Neutral H in an interstitial position in AuHf (space group P4/nmm, No. 129) (32-site supercell) was studied in r²SCAN, where its largest shift of a host atom equals 0.059 Å.